Calculations on an isolated sheet of SnI2 with hybrid DFT (HSE06) yield an electron affinity (EA) of 3.78 eV.

Calculations on an isolated sheet of ZrSn2Se6 with DFT-PBE yield an electron affinity (EA) of 5.71 eV.

With rVV10, we obtain for a sheet of SnPtS2Se2 (+2.4% biaxial strain in its plane) (remark: doubtful) an electron affinity (EA) of 5.19 eV.

Calculations on an isolated sheet of ZrSnS4 with hybrid DFT (HSE06) yield an electron affinity (EA) of 6.11 eV.

With DFT (r2SCAN), we obtain for an isolated sheet of Zr2S3Se (keeping the Sn2S3Se lattice) an electron affinity (EA) of 5.26 eV.

With DFT-PBEsol, we obtain for an isolated sheet of BiSbSe3 an electron affinity (EA) of 5.01 eV.

Calculations on an isolated sheet of LaOBiS2 (biaxial in-plane strain ε = +3%) with DFT-PBEsol yield an electron affinity (EA) of 4.60 eV.

With HSE06@PBE, we obtain for an isolated sheet of In6TeSSe4 (uniaxial strain ε_yy = +3.2%, y in-plane and ⊥ shortest lattice vector) (remark: doubtful) an electron affinity (EA) of 4.26 eV.

With DFT-PBEsol, we obtain for a sheet of WMoO6 (remark: doubtful) an electron affinity (EA) of 7.53 eV.

With DFT (r2SCAN), we obtain for an isolated sheet of ZrPtS2Se2 (biaxial in-plane strain ε = +3.2%) (remark: doubtful) an electron affinity (EA) of 5.37 eV.

Calculations on a sheet of ScGeSbTe4 with hybrid DFT (HSE06) (remark: doubtful: the step to a band edge, which was taken from another method's bands, may not hold here) yield an electron affinity (EA) of 4.40 eV.

With DFT (LDA), we obtain for an isolated sheet of HfPtSSe3 (remark: doubtful) an electron affinity (EA) of 5.13 eV.

Calculations on a sheet of MgP2TiS6 with DFT (r2SCAN) (remark: not the ground state) yield an electron affinity (EA) of 4.16 eV.

Calculations on an isolated sheet of Ge4SSeTe2 (biaxial in-plane strain ε = +1.6%) with HSE06@PBE yield an electron affinity (EA) of 3.54 eV.

Calculations on a sheet of Bi2SbAsSe3Te3 (+2% biaxial strain in its plane) with DFT-PBEsol (remark: doubtful) yield an electron affinity (EA) of 5.05 eV.

With HSE06@PBE, we obtain for an isolated sheet of Bi2AsSb3Se4Te5 (remark: doubtful) an electron affinity (EA) of 4.15 eV.

Calculations on an isolated sheet of ZrSSe with HSEsol (remark: doubtful) yield an electron affinity (EA) of 4.98 eV.

Calculations on a sheet of HfZrN2Br2 with DFT-PBEsol yield an electron affinity (EA) of 4.43 eV.

With PBE0@PBE, we obtain for a sheet of Bi3AsSe6 (+1.2% uniaxial strain along a shortest lattice vector) (remark: doubtful) an electron affinity (EA) of 4.80 eV.

With optB86b-vdW, we obtain for an isolated sheet of WMoS2Se2 (biaxial in-plane strain ε = +1.5%) an electron affinity (EA) of 4.35 eV.

With DFT (r2SCAN), we obtain for an isolated sheet of SnSSe an electron affinity (EA) of 5.30 eV.

With DFT-PBEsol, we obtain for an isolated sheet of As2Se3 an electron affinity (EA) of 4.05 eV.

With DFT-PBEsol, we obtain for an isolated sheet of MnClI (remark: not the ground state; doubtful) an electron affinity (EA) of 4.47 eV.

With DFT-PBE, we obtain for an isolated sheet of Ge2SSe an electron affinity (EA) of 3.35 eV.